Simulation summary

Compound; Space group; System; Functional; Remark; Result
α-quartz silicon(IV) oxide; -; B atom occupying a Si lattice site complexed with an As atom occupying a Si lattice site (B_Si–As_Si), charge 0, C1 symmetry, local vibrational mode: the highest of 3, in a phonon gap; RPBE at r2SCAN's lattice; "its lab check passed, but had no case like this; the structure may be metastable in r2SCAN"; harmonic wavenumber 919 cm-1
wurtzite AlN containing 8.33 at.% scandium relative to total cations; -; (0001) film at +3% biaxial strain, one quasi-random Al44Sc4N48 cell; DFT (LDA); the same calculation in HSE06 missed its lab check; theoretical band gap (counting any defect levels) 3.62 eV
amorphous InGaZnO4 of low density (5.24 g/cm³); -; "O atom (bonded to 3 Ga; 3.04 Å from the defect) at an O vacancy holding one H (charge -1; as H on metal; the missing O was bonded to 2 In and 1 Ga; nearest metals In at 1.6 Å, In at 2.0 Å, In at 2.9 Å, In at 3.5 Å and Ga at 3.5 Å)"; DFT (r2SCAN); "not checked against measurements; a learned potential made the glass; metals trap two of the electrons, and in HSE06 such forms are almost never as stable as charge +1; without the cell's charged background, about 0.2 eV higher per unit of positive charge; with the core hole its sign may differ"; "initial-state O 1s binding-energy shift (relative to its element's mean in the defect-free film) 0.77 eV; initial-state O 1s binding-energy shift (relative to the same atom without the defect) 0.14 eV"
Cp ligand loss from Al(CH₃CH(CH₂)CH₃)(Cp)* to give Al(CH₃CH(CH₂)CH₃)* and adsorbed Cp on Al/Ni-terminated NiAl(110); -; -; harmonic transition-state theory on r2SCAN+rVV10//rev-vdW-DF2; "the same calculation in rev-vdW-DF2 missed its lab check on barriers; the saddle is mainly another motion than the bond's breaking"; "log10 of the forward rate constant in s⁻¹ (200 °C) 10.9; log10 of the forward rate constant in s⁻¹ (300 °C) 11.0; log10 of the forward rate constant in s⁻¹ (400 °C) 11.1; log10 of the backward rate constant in s⁻¹ (300 °C, per site at unit coverages) 8.5"
gas-phase reaction SiHMe(OEt)2 + NH3 → SiH(NH2)(OEt)2 + CH4; -; -; CCSD(T)//PBE0-D3(BJ); "not checked against measurements; the barrier from the reactants' complex may be much higher"; activation enthalpy at 298 K (one step, from separated reactants) 201.6 kJ/mol
periclase (magnesium monoxide); -; Rh atom occupying a Mg lattice site (Rh_Mg), charge +1, no free-carrier scattering, 1e20 defects/cm³, 300 K, relaxation-time approximation; r2SCAN + T-matrix and Boltzmann transport; "this method missed its lab check on dopants that give free carriers; the defect's scattering is probably a little low"; "phonon frequency (below which 50% of the heat is carried) 6.3 THz; phonon mean free path (below which 50% of the heat is carried) 25 nm"
gaseous PH2(NEt2); -; name: (diethylamino)phosphine; PBE0-D3(BJ)//ωB97X-D3(BJ); not checked against measurements; "vertical ionization energy 8.30 eV; adiabatic ionization energy 7.45 eV"
non-crystalline Ga-Zn oxide of metal composition Ga:Zn = 5:1; -; O atom (of those within 4 Å) whose 1s level changes most at an O vacancy holding one H (charge +1); HSE06 ΔSCF on r2SCAN geometries; "not checked against measurements; a learned potential made the glass; some sites include a lasting rearrangement of the glass"; scatter (1σ) of the core-level O 1s binding-energy shift (over 6 sites) 0.69 eV
amorphous Ga-Zn oxide (Ga:Zn = 1:5); -; "O atom (neighbours Ga at 1.82 Å (which has 4 O), Zn at 1.95 Å (3 O), Zn at 1.99 Å (4 O); 2.47 Å from the defect) at an O vacancy (charge +1; the missing O was bonded to 1 Ga and 3 Zn; nearest metals Zn at 1.4 Å, Zn at 2.1 Å, Zn at 2.2 Å, Ga at 2.3 Å and Zn at 3.4 Å)"; HSE06 on r2SCAN geometries; "a learned potential made the glass; this form is never the stable one in HSE06"; "net s spin on the atom (in its PAW sphere) 0.004 electrons; net p spin on the atom (in its PAW sphere) 0.036 electrons"
gas-phase reaction MgCp(SiMe3) → MgCp + SiMe3; -; -; a collision-limit estimate on ωB97M-V//PBE0-D3(BJ); not checked against measurements; "log10 of an upper bound on the high-pressure rate constant in s⁻¹ (200 °C) -10.4; log10 of an upper bound on the high-pressure rate constant in s⁻¹ (300 °C) -5.5; log10 of an upper bound on the high-pressure rate constant in s⁻¹ (400 °C) -2.1"
atomic Br adsorbed on bare Ir(111); -; coverage 0.98 per nm²; r2SCAN+rVV10; -; "net Bader charge on the adsorbate -0.21 e; work function change on adsorption -0.33 eV; magnitude of the adsorbate's Hirshfeld spin moment 0.00 μB"
gaseous ZnMe2(py)⁺; -; doublet, cation of: dimethyl(pyridine)zinc; ωB97X-D3(BJ); -; "Hirshfeld charge on the Zn atom 0.55 e; least positive Hirshfeld charge on one methyl ligand -0.09 e; most positive Hirshfeld charge on one methyl ligand 0.14 e; Hirshfeld charge on the pyridine ligand 0.41 e; Hirshfeld spin population on the Zn atom 0.13; lowest Hirshfeld spin population on one methyl ligand 0.17"
polar orthorhombic (Pca21) ZrO2; -; stress-free, single domain, axis 1 the long one and 3 along the polarization as counted from fluorite; DFT (LDA); not checked against measurements; "elastic constant C44 87 GPa; elastic constant C55 94 GPa; elastic constant C66 131 GPa"
amorphous HfO2 with 6.7 OH per nm²; -; reaction OH* + BuNH2 → C4H10N* + H2O (BuNH2 = butylamine), 1.19 nm² cell; r2SCAN+rVV10; "not checked against measurements; one patch of a glass that a learned potential made"; "reaction energy (from the separated reactants to the adsorbed products) -0.37 eV; reaction energy (from the separated reactants to the separated products) 0.54 eV; desorption energy of the gaseous product 0.91 eV"
reaction 2 Ru(dmbd)(CO)3(g) + Si3H8(g) → Ru2Si3(s) + 6 C2H2(g) + 6 CO(g) + 8 H2(g); -; dmbd: 2,3-dimethylbutadiene; RPBE//rev-vdW-DF2; this method missed its lab check, putting depositions too far uphill; "electronic reaction energy 15.96 eV; reaction free energy with each gas at 1 bar (200 °C) 3.05 eV; reaction free energy with each gas at 1 bar (300 °C) 0.75 eV; reaction free energy with each gas at 1 bar (400 °C) -1.56 eV"
Σ67 (337)[1-10] symmetric tilt grain boundary in rock-salt ZrN; -; -; DFT (r2SCAN); a lower structure may exist; "shortest N-N distance 2.59 Å; shortest N-Zr distance 2.09 Å; shortest Zr-Zr distance 3.01 Å"
reaction Al(C2H5)2(Cp)* → Al(C2H5)(Cp)* + C2H5* on Al/Co-terminated CoAl(110); -; -; rev-vdW-DF2; "this method missed its lab check; the program warned about an electronic state; the top lies below the separated reactants or products"; "activation barrier from the adsorbed reactant -0.03 eV; energy of the transition state relative to the gas-phase reactant -3.10 eV"
Os + Os system (two neutral atoms in free space); -; lowest electronic state found, classical scattering by the repulsive part of the potential, by centre-of-mass energy; scalar-relativistic LDA; not checked against measurements; "momentum-transfer cross section (at 100 eV) 5.06 Å²; momentum-transfer cross section (at 300 eV) 3.55 Å²; momentum-transfer cross section (at 1000 eV) 2.18 Å²; momentum-transfer cross section (at 3000 eV) 1.29 Å²"
a-Si₃N₄ surface bearing 4.3 NH₂ groups and 4.3 NH groups per nm²; -; "reaction N-H* + MoO2Cl2 → N-MoO2Cl* + HCl at a full inhibitor layer of HCOOH (bound by HCOOH + NH2* → CHO2* + NH3; 4.3 per nm²), 1.16 nm² cell"; optB88-vdW//r2SCAN+rVV10; "not checked against measurements; its edge-sharing tetrahedra may be unusually reactive; one patch of a glass that a learned potential made; the slab has a lower form"; reaction energy (from the separated reactants to the adsorbed products) -0.63 eV
amorphous In-Ga-Zn-O (In:Ga:Zn = 5:1:6); -; "In atom (bonded to 4 O and 1 H; to 4 O without the defect; 2.03 Å from the defect) at interstitial H (charge -1; as H on metal; nearest metals Zn at 1.7 Å, In at 2.0 Å, In at 2.6 Å, Zn at 3.0 Å and Ga at 3.1 Å)"; LAK on r2SCAN geometries; "such values missed their lab check, which had only other elements; a learned potential made the glass; usually not the lowest form at this charge"; quadrupole coupling C_Q of ¹¹⁵In -388 MHz
the reaction CHCCHCHC* → CHCCH* + CHC* on N-terminated ε-TaN(10-11); -; -; harmonic transition-state theory on r2SCAN+rVV10//rev-vdW-DF2; "the same calculation in rev-vdW-DF2 missed its lab check on barriers; the barrier may be far too high, as the path may not begin at the reactant's lowest pose"; "log10 of the forward rate constant in s⁻¹ (200 °C) -1.2; log10 of the forward rate constant in s⁻¹ (300 °C) 1.2; log10 of the forward rate constant in s⁻¹ (400 °C) 3.0; log10 of the backward rate constant in s⁻¹ (300 °C, per site at unit coverages) -2.1"
wurtzite ZnO containing 25 at.% beryllium relative to total cations; -; (0001) film at -3% biaxial strain, one quasi-random Zn36Be12O48 cell, single domain; DFT (LDA); not checked against measurements; "elastic constant C11 268 GPa; elastic constant C12 157 GPa; elastic constant C13 134 GPa; elastic constant C33 318 GPa; elastic constant C44 46 GPa"
the fifth intermediate in the aqueous cleavage of the Si-N bond of Si(NH2)2(OH)-NHSiH3 (a cluster model of silicon nitride) by two HF; -; "3 further explicit waters, etchant at 1 mol/L, its parts already together, associative path; at this point: adduct"; B3LYP-D4/C-PCM; -; Si-N distance (bond to the leaving group) 1.997 Å
amorphous In-Ga-Zn-O (In:Ga:Zn = 2:1:1); -; "In atom (neighbours O at 2.08, 2.12, 2.18, 2.30, 2.31 and 2.36 Å; nearest metal Ga at 3.01 Å; 2.6 Å from the defect) at interstitial H (charge +1; as a hydroxyl; nearest metals In at 2.6 Å, In at 2.8 Å, Ga at 2.8 Å, In at 2.9 Å and Ga at 3.1 Å)"; LAK on r2SCAN geometries; "such values missed their lab check, which had only other elements; a learned potential made the glass"; "quadrupole coupling C_Q of ¹¹⁵In 163 MHz; field-gradient asymmetry η 0.40"
wurtzite ZnO; P63mc; Mg on Zn's site next to a vacancy of Zn, charge -1, spin 1/2, about Cs symmetry, nucleus: Zn with 4 O at 1.92 to 2.01 Å, 2.01 Å from the atom with the most spin; r2SCAN on HSE06 geometries; the isotropic part lacks core polarization; "isotropic ⁶⁷Zn hyperfine coupling a -17.4 MHz; axial ⁶⁷Zn hyperfine coupling b (A∥ = a + 2b) 2.71 MHz"
single Cd atom inserted into an organosilicate glass network (SiCOH) with a 2:3 ratio of methyl groups to Si atoms; -; charge 0, mean over cells; r2SCAN+rVV10 on r2SCAN geometries; "not checked against measurements; the glass is a bond-switching model"; barrier to migrate 10 Å from its lowest site 0.53 eV
the gas-phase reaction AlH3(PMe3) → AlH3 + PMe3; -; -; ωB97M-V//PBE0-D3(BJ); this method missed its lab check; "bond dissociation enthalpy at 298 K 105.4 kJ/mol; Gibbs energy of reaction at 298 K and 1 bar 66 kJ/mol; Gibbs energy of reaction at 500 K and 1 bar 37 kJ/mol; Gibbs energy of reaction at 700 K and 1 bar 10 kJ/mol"
reaction Ru(PhEt)(chd)* → Ru(PhEt)* + chd* on Ru(10-15); -; PhEt: ethylbenzene, chd: 1,3-cyclohexadiene; harmonic transition-state theory on rev-vdW-DF2; "this method missed its lab check on barriers; a bond is so stretched that an adsorbate may be little more than its pieces"; "log10 of the forward rate constant in s⁻¹ (200 °C) 7.8; log10 of the forward rate constant in s⁻¹ (300 °C) 8.8; log10 of the forward rate constant in s⁻¹ (400 °C) 9.5"
amorphous In-Ga-Zn oxide (In:Ga:Zn = 1:2:1); -; "Zn atom (neighbours O at 1.94, 2.01, 2.05 and 2.06 Å; nearest metal Zn at 2.99 Å), defect-free, quenched sample 2"; DFT (r2SCAN); "not checked against measurements; a learned potential made the glass"; initial-state Zn 1s binding-energy shift (relative to its element's mean in the defect-free film) 0.25 eV
gas-phase dissociative ionization e⁻ + SbH2(NEtMe) → SbH2⁺ + NEtMe + 2 e⁻; -; -; ωB97M-V//ωB97X-D3(BJ); not checked against measurements; thermochemical threshold energy at 0 K 10.61 eV
dimerized Si₀.₅Ge₀.₅(100) (2×1) with one Cl at each end of every dimer, after O adsorption at an areal density of 3.3 atoms per nm²; -; removal of one surface atom as GeO(g), 1.23 nm² cell; RPBE//r2SCAN+rVV10; "not checked against measurements; a rebuilt layer, which a real surface needn't reach; an upper bound; one random arrangement of the alloy"; removal energy (at the easiest site found, with any ligands taken from the surface) 3.14 eV
a-Ga₂O₃; -; one He atom, at one cell's bottleneck, in a ring of 5 Ga and 5 O atoms, centred 1.7 Å from the nearest atom of the undisturbed glass, closest contact He to O 1.98 Å; transition-state theory on r2SCAN+rVV10; "not checked against measurements; a learned potential made the glass; uncertain by an order of magnitude or more; a real film may be far more permeable"; "log10 of the permeability in mol/(m s Pa) (that cell's, dilute gas, 25 °C) -34.4; log10 of the permeability in mol/(m s Pa) (that cell's, dilute gas, 200 °C) -26.6; log10 of the permeability in mol/(m s Pa) (that cell's, dilute gas, 400 °C) -22.7"